tetragonal Au3RhHf2 (space group P4mm, No. 99), +1% axial strain along [110] at fixed cross-section / SevenNet-0 (machine-learned potential) / lowest optical-branch frequency at the BZ center (negative for an imaginary mode): 44.88 cm^-1
cubic Zn2Cu6N (space group Fm-3m, No. 225) / DFT (r2SCAN) / e-ph coupling constant: 0.780 / electronic mean free path ℓ at 300 K: 2.913 nm
orthorhombic BeLiNaS2 (space group Ima2, No. 46) / DFT (r2SCAN) / crystal density: 2.051 g/cm3 / nearest-neighbor distance averaged over all atoms: 2.329 Å / a-axis length: 5.418 Å / b-axis lattice constant: 10.54 Å / c-axis lattice parameter: 5.846 Å / average distance d_avg from Na to the 10 nearest atoms: 2.938 Å
rhombohedral TiMgF6 (space group R-3, No. 148) / hybrid DFT (HSE06) / volume per atom: 14.2 A^3/atom
trigonal GaBNSb (space group P3m1, No. 156), biaxial ε∥ = +2.4%, (0001) plane / DFT (PBEsol) / phonon resistivity ρph perpendicular to c at T = 300 K: 41.34 μΩ-cm / c-axis resistivity due to electron-phonon scattering at 300 K: 107.4 μΩ-cm / e-ph coupling constant: 0.369 / electronic mean free path ℓ at 300 K: 8.033 nm
CaMgSe2 (space group R-3m) / AM05 / volume per atom: 23.1 A^3/atom
W2Mo2Se7S (space group P1) / PET-OMat-S+D3(BJ) (machine-learned potential) / frequency of the highest optical mode at Γ in the computed cell: 385.6 cm^-1 / excess enthalpy over a mechanical mixture of Cm WMoSe4 and Cm WMoS4: -0.808 meV atom⁻¹
tetragonal Ga2Ti4VTa (space group I4/mmm, No. 139) / DFT (r2SCAN) / D(E) averaged from about 0.2 eV below to about 0.2 eV above EF: 0.946 states/eV per atom / near-EF spin polarization: -5.22 % / maximum local spin moment: 1.952 Bohr magnetons
rhombohedral ordered In0.25Al0.75As (space group R3m, No. 160) / DFT (r2SCAN) / lowest optical-branch frequency at the BZ center (negative for an imaginary mode): 46.34 cm^-1 / κl,avg (300 K): 27.86 W/m-K / in-plane (⊥ c) lattice thermal conductivity at 300 K: 34.87 W/m-K / average lattice thermal conductivity of the isotopically pure crystal at 300 K: 27.88 W/m-K
orthorhombic FeBa2O3 (space group Immm, No. 71) / DFT (PBEsol) / net magnetization: 0.44 μB per atom
cubic Zn6Zr (space group Fm-3m, No. 225) / DFT (PBEsol) / calculated bandgap: 0.00 eV
orthorhombic ordered ZnS0.25Se0.5Te0.25 (space group Pmm2, No. 25) / DFT (r2SCAN) / lowest optical-branch frequency at the BZ center (negative for an imaginary mode): 53.58 cm^-1 / κl,avg (300 K): 11.58 W/m-K / average lattice thermal conductivity of the isotopically pure crystal at 300 K: 12.03 W/m-K
orthorhombic BiTlO4 (space group Cmmm, No. 65) / SevenNet-0 (machine-learned potential) (remark: doubtful: the cells may differ in a second way, such as a distortion that only some of them made, so their differences needn't come from the stated change) / volume per atom: 15.1 A^3/atom
AgAsSe (space group Pnma) / B1WC (remark: doubtful: the k-points may have missed a band edge, or a crossing of bands) / calculated minimum vertical band gap: 0.184 eV
arsenopyrite-type FeAsTe / N12 / lowest optical-branch frequency at the BZ center (negative for an imaginary mode): 99.33 cm^-1
orthorhombic In2S3 (space group Pbcn, No. 60) / hybrid DFT (HSE06) / crystal density: 5.050 g/cm3 / nearest-neighbor distance averaged over all atoms: 2.575 Å / a-axis length: 9.636 Å / b-axis lattice constant: 6.587 Å / c-axis lattice parameter: 6.753 Å / mean bond length between the In site and its 6 nearest neighbours: 2.640 Å; vs measured: In2S3 (I41/amd): density 4.63 g/cm³